Computed values

When one impact of a neutral 15 eV He atom on bare W(100) (incident along the normal, on a line that passes 1.86 Å from W at the top and 1.91 Å from W at the top, slab at 0 K, depths below the host's highest atom, negative above it) is calculated with r²SCAN molecular dynamics (remark: one trajectory, not a mean), the kinetic energy of the slab (at 16.6 fs) is 0.18 eV, the kinetic energy of the slab (at 20.2 fs) is 0.42 eV, the kinetic energy of the slab (at 23 fs) is 0.72 eV, the kinetic energy of the slab (at 51.5 fs) is 2.85 eV, the kinetic energy of the slab (at 115.7 fs) is 3.91 eV and the kinetic energy of the slab (at 178.3 fs) is 2.75 eV.